DFT results

1. Cd1 Cu2 Se4 Si1 in #39: r2SCAN volume per atom 23 Å³ per atom
2. F6 Li1 Pd1 Rb1 in #149: PET-MAD-S 1.6 (machine-learned potential) volume per atom 16 Å³ per atom
3. Nb1 S5 Ta1 in #5: PBEsol volume per atom 20 Å³ per atom
4. Ba2 In1 Pt4 Sn1 in #164: r2SCAN volume per atom 26 Å³ per atom